Calculated properties

We ran r2SCAN on r2SCAN+rVV10 geometries on the adsorbed product of the step O-H* + ZnEt2 → O-ZnEt* + C2H6 on hydroxylated rutile SnO2(110) with terminal OH groups at 4.7 per nm² and bridging OH groups at 4.7 per nm² (adsorption density 0.78 nm⁻²) (remark: the product may have lower forms) and found that its E_vac(with adsorbate) − E_vac(without adsorbate) is -0.15 eV.

When intact adsorbed B(NMe2)3 on α-cristobalite SiO2(101) with 4.9 single silanols per nm² (coverage 0.61 per nm²) is calculated with r2SCAN on r2SCAN+rVV10 geometries, the E_vac(with adsorbate) − E_vac(without adsorbate) is -0.77 eV.

When reacted SiH2(NEt2)2 (split into C8H21N2Si (on Cu and O) and H (on Cu)) on clean (111) surface of Cu2O (adsorption density 0.81 nm⁻²) is calculated with r2SCAN on r2SCAN+rVV10 geometries (remark: another termination may be more stable; the surface is metastable, as it has a lower form; includes a rearrangement of the slab; other products may be lower), the E_vac(with adsorbate) − E_vac(without adsorbate) is -1.43 eV.

We ran r2SCAN on r2SCAN+rVV10 geometries on reacted EtOH (split into C2H5O (on Hf) and H (on O)) on bare a-HfO2 (adsorption density 0.84 nm⁻²) (remark: one small patch, and a learned potential made the glass; other products may be lower) and found that its E_vac(with adsorbate) − E_vac(without adsorbate) is -0.44 eV.

When the adsorbed product of the step OH* + HCOOH → O2CH* + H2O on hydroxylated hexagonal La2O3(0001), with 10.0 OH per nm² (coverage 0.83 per nm²) is calculated with r2SCAN on r2SCAN+rVV10 geometries (remark: one of several forms of this termination; the surface is metastable, as it has a lower form; the product may have lower forms), the E_vac(with adsorbate) − E_vac(without adsorbate) is 0.11 eV.

We ran r2SCAN on r2SCAN+rVV10 geometries on intact adsorbed Cl2 on monoclinic ZrO2(-111) hydroxylated to 4.5 bridged OH groups/nm² (adsorption density 0.75 nm⁻²) (remark: at best metastable, as a reacted form is lower; a bond of the surface opens) and found that its E_vac(with adsorbate) − E_vac(without adsorbate) is 0.27 eV.

When intact adsorbed EtCOOH on β-Si3N4(0001) with 6.0 NH2 and 6.0 NH per nm² (coverage 0.67 per nm²) is calculated with r2SCAN on r2SCAN+rVV10 geometries, the E_vac(with adsorbate) − E_vac(without adsorbate) is 0.40 eV.

We ran r2SCAN on r2SCAN+rVV10 geometries on reacted Br2 (split into 2 × Br (on Si)) on hydrogen-terminated silicon (111) with one hydrogen atom on each outermost silicon atom (adsorption density 0.87 nm⁻²) (remark: other products may be lower) and found that its E_vac(with adsorbate) − E_vac(without adsorbate) is 0.36 eV.

When reacted EtSH (split into C2H5S (on Al) and H (on O)) on bare α-Al2O3(1-102) (coverage 0.82 per nm²) is calculated with r2SCAN on r2SCAN+rVV10 geometries (remark: other products may be lower), the E_vac(with adsorbate) − E_vac(without adsorbate) is 0.00 eV.

We ran r2SCAN on r2SCAN+rVV10 geometries on reacted aniline (bonded to the surface, from which H2S came loose) on zinc-blende ZnS(110), with one H2S for each top Zn, a third of them split into SH and H (coverage 0.82 per nm²) (remark: the surface is metastable, as it has a lower form; other products may be lower) and found that its E_vac(with adsorbate) − E_vac(without adsorbate) is -0.26 eV.